Computed values

Crystal & Space group & Case & Theory & Result \\
\hline
V$_4$Si$_9$ & C222 & - & r2SCAN & ΔH$_f$ -0.35 eV per atom \\
vanadyl arsenate & P4/n & - & r2SCAN & total magnetic moment per atom 0.00 μB per atom \\
Cs$_2$ZnO$_2$ & I4/mmm & - & r2SCAN & ΔH$_f$ -1.40 eV per atom \\
Co2NiPt3 & P21/m & (201) surface & r2SCAN & electron work function 5.05 eV \\
Zr$_3$O & P6$_3$22 & - & r2SCAN & bulk modulus B 141 GPa \\
calcium thioaluminate & I422 & - & r2SCAN+U, at the ground state's structure & estimated depth of the Ce³⁺ 5d level below the conduction band edge 1.62 eV \\
La6AuTe5 & P-3m1 & - & r2SCAN+D4 & bulk modulus B 58 GPa \\
Co2NiN & C2221 & - & r2SCAN & ΔH$_f$ 0.13 eV per atom \\